Zr2CoNi (P21/m) ((001) in-plane biaxial strain of -1%) was studied in r²SCAN, where its lowest optical phonon frequency at Γ (imaginary shown as negative) equals 92.63 cm^-1. ScInS2 (R-3m) ((0001) in-plane biaxial strain of -0.5%) was studied in HSE, where its volume per atom equals 22.6 Å^3/atom. Ca2Cu2AsSb (P-6m2) (+2.4% biaxial strain in the (10-10) plane, other dimensions held) was studied in GGA-PBEsol (remark: without LO-TO splitting), where its ω_max(Γ) equals 227 cm^-1. Ba2HfFeO6 (Fm-3m) was studied in r²SCAN, where its lowest optical phonon frequency at Γ (imaginary shown as negative) equals 127.6 cm^-1. Within PET-OMat-S (machine-learned potential), ScGaAl2N4 (Pmm2) is found to have a lowest optical phonon frequency at Γ (imaginary shown as negative) of 151.6 cm^-1. Within DD-PBE0, AgNa2BiBr6 (R3) is found to have a theoretical direct band gap of 4.442 eV. Pt2Ni3 (R-3m) was studied in GGA-PBEsol, where its crystal density equals 14.94 g/cm^3, its average nearest-neighbor distance equals 2.533 Å, its cell length a equals 2.649 Å, its cell parameter along the c axis equals 31.07 Å and its average nearest-neighbor distance at the 12-coordinate Ni site equals 2.599 Å. Ti3Co (Immm) (applied [100]–[001] shear of +3%) was studied in MEAM (force field) (remark: doubtful: it relaxed to a cell whose proportions differ from the given one's by over 8%), where its E_strain equals 3.049 meV per atom and its shear stress σs equals 2.160 GPa.